Within r2SCAN meta-GGA, an O vacancy (charge +1; the missing O was bonded to 4 Zn; nearest metals Zn at 1.5 Å, Zn at 2.0 Å, Zn at 2.0 Å, Zn at 2.9 Å and Zn at 3.5 Å) in amorphous GaZnO_x (Ga/Zn = 1/5) (remark: not checked against measurements; a learned potential made the glass; this form is never the stable one in HSE06) is found to have a standard deviation of the whole ESR pattern from In, Ga and H hyperfine splittings of 0.4 mT, a standard deviation of the whole ESR pattern from In, Ga and H hyperfine splittings (without the nucleus that adds most) of 0.2 mT and a participation ratio of the spin (as a share of a cell of about 150 atoms) of 0.085.
One impact of a neutral 25 eV H atom on bare W(110) (incident along the normal, aimed at a point 0.1 Å from the highest W atom, on a line that passes 0.10 Å from W at the top and 1.48 Å from W 2.1 Å below the top, slab at 0 K, depths below the host's highest atom, negative above it) was studied in r2SCAN molecular dynamics (remark: one trajectory, not a mean; leaves out the loss to the electrons, which may be larger), where its depth of the projectile (at 5.3 fs) equals -1.79 Å and its depth of the projectile (at 6.1 fs) equals -2.39 Å.
electron-impact cracking of CoCl2 gas to CoCl⁺ + Cl + 2e⁻ was studied in CCSD(T)//ωB97X-D3(BJ) (remark: not checked against measurements), where its thermochemical threshold energy at 0 K equals 12.97 eV.
gaseous CH2ClCH2Cl (name: 1,2-dichloroethane) was studied in binary-encounter-Bethe (BEB) theory on Hartree-Fock orbitals with an ωB97M-V threshold (remark: not checked against measurements), where its total electron-impact ionization cross section at 12 eV equals 0.0867 Å², its total electron-impact ionization cross section at 15 eV equals 1.21 Å², its total electron-impact ionization cross section at 20 eV equals 3.66 Å², its total electron-impact ionization cross section at 30 eV equals 7.32 Å², its total electron-impact ionization cross section at 50 eV equals 10.4 Å² and its total electron-impact ionization cross section at 70 eV equals 11.1 Å².
Within HSE06-D3(BJ)//r2SCAN+rVV10, HfCl4 adsorbed on a full inhibitor layer of CF3COOH (bound by CF3COOH + NH2* → C2O2F3* + NH3; 3.4 per nm²) on amorphous Si3N4 with 4.3 NH2 and 4.3 NH per nm² (1.16 nm² cell) (remark: not checked against measurements; one patch of a glass that a learned potential made; the slab has a lower form) is found to have a molecular adsorption energy (negative if bound) of -1.03 eV.
Within r2SCAN-D4/SMD//B3LYP-D4, the aqueous cleavage of the Si-O bond of SiF3-OSiH3 (a cluster model of SiO2) by H2PO4⁻ (3 further explicit waters, etchant at 1 mol/L, associative path) (remark: this method missed its lab check; in ωB97M-V/SMD it lies below a neighboring minimum, so is no barrier from that side) is found to have a Gibbs energy of the fourth transition state relative to the separated reactants (H transfer, 25 °C) of -10.0 kJ/mol.
Within ωB97M-V//r2SCAN+rVV10, the reaction O-H* + Mo(MeCp)(CO)2(NO) → O-Mo(CO)2(NO)* + MeCpH (Mo(MeCp)(CO)2(NO) = dicarbonyl(methylcyclopentadienyl)(nitrosyl)molybdenum) at a full inhibitor layer of bis(dimethylamino)dimethylsilane (bound by SiMe2(NMe2)2 + H* → SiC4H12N* + C2H7N; 1.8 per nm²), less one molecule per cell, on amorphous Al2O3 with 7.2 OH per nm² (1.11 nm² cell) (remark: not checked against measurements; one patch of a glass that a learned potential made; the slab has a lower form) is found to have a transition-state energy (relative to the separated reactants) of 0.55 eV, an activation barrier (from the adsorbed state) of 1.80 eV, a shift of the transition-state energy by the inhibitor (inhibited less uninhibited surface, each at its best site) of -0.07 eV, a reaction energy (from the separated reactants to the adsorbed products) of 0.14 eV and a reaction energy (from the separated reactants to the separated products) of 0.79 eV.
the gas-phase reaction AsH3 + HF → AsH2F + H2 was studied in r2SCAN-D4//PBE0-D3(BJ), where its reaction enthalpy at 298 K equals 19.3 kJ/mol.
gaseous Fe(dmap)2 (dmap: 1-dimethylamino-2-propoxo) was studied in ωB97M(2)//PBE0-D3(BJ) (remark: a ground state's spin is unsure), where its energy of the triplet relative to the quintet equals -18.0 kJ/mol and its energy of the broken-symmetry singlet relative to the quintet equals 26.9 kJ/mol.
The etch step (*Si)2(*SiH)GeF + HF(g) + H2O(g) → (*Si)2GeF2 + *SiH2 + H2O(g) (HF breaking the Ge-Si dimer bond, with H2O as the proton's relay; Ge in place of the reacting Si atom) on silicon (100)-(2×1) with a single hydrogen on each dimer atom (1.18 nm² cell) was studied in ωB97M-V//r2SCAN+rVV10 (remark: r2SCAN+rVV10 missed its lab check on barriers), where its activation barrier (from the adsorbed state) equals 1.71 eV, its transition-state energy (relative to the separated reactants) equals 0.81 eV and its reverse barrier (from the adsorbed products) equals 1.89 eV.
Within HISS, As at the O position in monoclinic HfO2 (space group P21/c) (on the O site with 4 Hf neighbours at a mean 2.20 Å, net spin 1 μB at charge +4 and 0 μB at charge +3) (remark: it has rearranged away from the named sites; one charge is never the lowest (negative U); an unsure charge correction; the host also self-traps holes; such values missed their lab check) is found to have an emission width at 0 K (hole capture at charge +3) of 0.49 eV.
Within HSE06 (relaxed in HSE06), H_i in a-In-Ga-Zn-O (In:Ga:Zn = 1:3:2) (remark: a learned potential made the glass; the activation energy is too high, to judge by measurements) is found to have a standard deviation over samples of the long-range migration barrier from the deepest site (charge +1) of 0.22 eV.